Simulation summary

r²SCAN+rVV10 run on BaGaAlTe4 (space group P4/nbm, tetragonal) finished: rms displacement along one axis at 298 K (Ba) = 0.132 Å, rms displacement along one axis at 298 K (Ga) = 0.120 Å, rms displacement along one axis at 298 K (Al) = 0.117 Å, rms displacement along one axis at 298 K (Te) = 0.120 Å
r²SCAN+U run on Y3CrO6 (space group R-3, rhombohedral) finished: rms displacement along one axis at 298 K (Y) = 0.063 Å, rms displacement along one axis at 298 K (Cr) = 0.059 Å, rms displacement along one axis at 298 K (O) = 0.075 Å
r²SCAN+U run on Cr2UO6 (space group P-31m, trigonal) finished: rms displacement along one axis at 298 K (Cr) = 0.056 Å, rms displacement along one axis at 298 K (U) = 0.049 Å, rms displacement along one axis at 298 K (O) = 0.073 Å
DFT-r2SCAN run on Sr4Ir6O19 (space group I23) finished: rms displacement along one axis at 298 K (Sr) = 0.104 Å, rms displacement along one axis at 298 K (Ir) = 0.065 Å, rms displacement along one axis at 298 K (O) = 0.091 Å
DFT-r2SCAN run on HoBi2O4I (space group P4/mmm) finished: rms displacement along one axis at 298 K (Ho) = 0.077 Å, rms displacement along one axis at 298 K (Bi) = 0.075 Å, rms displacement along one axis at 298 K (O) = 0.085 Å, rms displacement along one axis at 298 K (I) = 0.115 Å
DFT-r2SCAN run on Li4(BH4)(NH2)3 (space group I213, cubic) finished: rms displacement along one axis at 298 K (Li) = 0.152 Å, rms displacement along one axis at 298 K (B) = 0.142 Å, rms displacement along one axis at 298 K (N) = 0.133 Å, rms displacement along one axis at 298 K (H) = 0.222 Å
DFT-r2SCAN run on BaSrGa4O8 (space group Imm2) finished: rms displacement along one axis at 298 K (Ba) = 0.106 Å, rms displacement along one axis at 298 K (Sr) = 0.087 Å, rms displacement along one axis at 298 K (Ga) = 0.078 Å, rms displacement along one axis at 298 K (O) = 0.105 Å
DFT-r2SCAN run on RhAsTe (space group P213, cubic) finished: rms displacement along one axis at 298 K (Rh) = 0.058 Å, rms displacement along one axis at 298 K (As) = 0.064 Å, rms displacement along one axis at 298 K (Te) = 0.061 Å
DFT-r2SCAN run on HfNiGe (space group F-43m, cubic) finished: rms displacement along one axis at 298 K (Hf) = 0.059 Å, rms displacement along one axis at 298 K (Ni) = 0.063 Å, rms displacement along one axis at 298 K (Ge) = 0.063 Å
DFT-r2SCAN run on NaGaSi2O6 clinopyroxene finished: rms displacement along one axis at 298 K (Na) = 0.107 Å, rms displacement along one axis at 298 K (Ga) = 0.063 Å, rms displacement along one axis at 298 K (Si) = 0.060 Å, rms displacement along one axis at 298 K (O) = 0.077 Å
r²SCAN+rVV10 run on barium ditelluride (space group I4/mcm, tetragonal) finished: rms displacement along one axis at 298 K (Ba) = 0.120 Å, rms displacement along one axis at 298 K (Te) = 0.129 Å
DFT-r2SCAN run on Ca2Mg2GeSi (space group P4mm) finished: rms displacement along one axis at 298 K (Ca) = 0.108 Å, rms displacement along one axis at 298 K (Mg) = 0.096 Å, rms displacement along one axis at 298 K (Ge) = 0.092 Å, rms displacement along one axis at 298 K (Si) = 0.092 Å
r²SCAN+rVV10 run on Tl2ZrS3 (space group P21/m, monoclinic) finished: rms displacement along one axis at 298 K (Tl) = 0.155 Å, rms displacement along one axis at 298 K (Zr) = 0.099 Å, rms displacement along one axis at 298 K (S) = 0.108 Å
DFT-r2SCAN run on Ca3Al3SbSi2O14 (space group P321, trigonal) finished: rms displacement along one axis at 298 K (Ca) = 0.097 Å, rms displacement along one axis at 298 K (Al) = 0.073 Å, rms displacement along one axis at 298 K (Sb) = 0.063 Å, rms displacement along one axis at 298 K (Si) = 0.073 Å, rms displacement along one axis at 298 K (O) = 0.095 Å
DFT-r2SCAN run on Aurivillius-phase Bi2W2O9 (space group Pbcn, orthorhombic) finished: rms displacement along one axis at 298 K (Bi) = 0.084 Å, rms displacement along one axis at 298 K (W) = 0.059 Å, rms displacement along one axis at 298 K (O) = 0.092 Å
r²SCAN+rVV10 run on CsAgNpS3 (space group Cmcm, orthorhombic) finished: rms displacement along one axis at 298 K (Cs) = 0.135 Å, rms displacement along one axis at 298 K (Ag) = 0.118 Å, rms displacement along one axis at 298 K (Np) = 0.084 Å, rms displacement along one axis at 298 K (S) = 0.101 Å
DFT-r2SCAN run on BaSr3Zr4O12 (space group Pm, monoclinic) finished: rms displacement along one axis at 298 K (Ba) = 0.077 Å, rms displacement along one axis at 298 K (Sr) = 0.092 Å, rms displacement along one axis at 298 K (Zr) = 0.058 Å, rms displacement along one axis at 298 K (O) = 0.093 Å
r²SCAN+rVV10 run on strontium dibromide (space group Pnma, orthorhombic) finished: rms displacement along one axis at 298 K (Sr) = 0.131 Å, rms displacement along one axis at 298 K (Br) = 0.138 Å
r²SCAN+rVV10 run on Rb3Cu2Cl7 (space group Ccce, orthorhombic) finished: rms displacement along one axis at 298 K (Rb) = 0.153 Å, rms displacement along one axis at 298 K (Cu) = 0.125 Å, rms displacement along one axis at 298 K (Cl) = 0.146 Å
DFT-r2SCAN run on CsBiO2 (space group C2/c, monoclinic) finished: rms displacement along one axis at 298 K (Cs) = 0.156 Å, rms displacement along one axis at 298 K (Bi) = 0.141 Å, rms displacement along one axis at 298 K (O) = 0.159 Å
DFT-r2SCAN run on Ti6C5 (space group C2/m, monoclinic) finished: rms displacement along one axis at 298 K (Ti) = 0.051 Å, rms displacement along one axis at 298 K (C) = 0.058 Å
DFT-r2SCAN run on Sm3FeAlS7 (space group P63, hexagonal) finished: rms displacement along one axis at 298 K (Sm) = 0.093 Å, rms displacement along one axis at 298 K (Fe) = 0.109 Å, rms displacement along one axis at 298 K (Al) = 0.089 Å, rms displacement along one axis at 298 K (S) = 0.092 Å
DFT-r2SCAN run on CaBi4O9 (space group P2/c, monoclinic) finished: rms displacement along one axis at 298 K (Ca) = 0.089 Å, rms displacement along one axis at 298 K (Bi) = 0.078 Å, rms displacement along one axis at 298 K (O) = 0.103 Å
DFT-r2SCAN run on SrPdSn3 (space group I4mm, tetragonal) finished: rms displacement along one axis at 298 K (Sr) = 0.135 Å, rms displacement along one axis at 298 K (Pd) = 0.111 Å, rms displacement along one axis at 298 K (Sn) = 0.112 Å
DFT-r2SCAN run on CaAl2SiN4 (space group Pmn21, orthorhombic) finished: rms displacement along one axis at 298 K (Ca) = 0.073 Å, rms displacement along one axis at 298 K (Al) = 0.060 Å, rms displacement along one axis at 298 K (Si) = 0.054 Å, rms displacement along one axis at 298 K (N) = 0.065 Å
DFT-r2SCAN run on Mo2Ga2C (space group P63/mmc, hexagonal) finished: rms displacement along one axis at 298 K (Mo) = 0.054 Å, rms displacement along one axis at 298 K (Ga) = 0.093 Å, rms displacement along one axis at 298 K (C) = 0.065 Å
DFT-r2SCAN run on NaZnHSe (space group R-3m, rhombohedral) finished: rms displacement along one axis at 298 K (Na) = 0.157 Å, rms displacement along one axis at 298 K (Zn) = 0.120 Å, rms displacement along one axis at 298 K (H) = 0.188 Å, rms displacement along one axis at 298 K (Se) = 0.114 Å
DFT-r2SCAN run on KCuZrF7 (space group Cmcm, orthorhombic) finished: rms displacement along one axis at 298 K (K) = 0.230 Å, rms displacement along one axis at 298 K (Cu) = 0.100 Å, rms displacement along one axis at 298 K (Zr) = 0.085 Å, rms displacement along one axis at 298 K (F) = 0.129 Å
DFT-r2SCAN run on BaPtF (space group R-3m) finished: rms displacement along one axis at 298 K (Ba) = 0.099 Å, rms displacement along one axis at 298 K (Pt) = 0.087 Å, rms displacement along one axis at 298 K (F) = 0.127 Å
DFT-r2SCAN run on Sr4Zr4O11 (space group P1, triclinic) finished: rms displacement along one axis at 298 K (Sr) = 0.092 Å, rms displacement along one axis at 298 K (Zr) = 0.062 Å, rms displacement along one axis at 298 K (O) = 0.097 Å
DFT-r2SCAN run on calcium zinc oxysulfide (space group P63mc, hexagonal) finished: rms displacement along one axis at 298 K (Ca) = 0.096 Å, rms displacement along one axis at 298 K (Zn) = 0.098 Å, rms displacement along one axis at 298 K (O) = 0.092 Å, rms displacement along one axis at 298 K (S) = 0.090 Å
DFT-r2SCAN run on BaSrNF (space group R3m, rhombohedral) finished: rms displacement along one axis at 298 K (Ba) = 0.098 Å, rms displacement along one axis at 298 K (Sr) = 0.097 Å, rms displacement along one axis at 298 K (N) = 0.106 Å, rms displacement along one axis at 298 K (F) = 0.141 Å